| Formula | Space group | Functional | Electric field gradient V_zz at Cr [×10²¹ V/m²] | Cr-site field-gradient asymmetry parameter | Magnitude of e²qQ/h at the Cr site [MHz] | Highest-frequency Cr NQR line [MHz] | Electric field gradient V_zz at S [×10²¹ V/m²] | S-site field-gradient asymmetry parameter |
|---|---|---|---|---|---|---|---|---|
| monoclinic CrSO4·3H2O | Cc | r2SCAN+U | -4.23 | 0.18 | 15.3 | 7.71 | 1.60 | 0.09 |